| Compound | Case | Theory | Remark | Displacement of the Si atom away from the surface [angstrom] |
|---|---|---|---|---|
| amorphous SiO₂ presenting 1.4 free OH per nm² | top Si atom (originally bonded to 4 O) carrying 2 OCH3 (the surface has 2 H on its O atoms), 1.45 nm² surface cell | r²SCAN+rVV10 | a state may be metastable; another Si also takes a fifth neighbour, which the equation doesn't show; one patch of a glass that a learned potential made; the site is in a strained three-membered ring; the surface is metastable, as it has a lower form | -0.15 |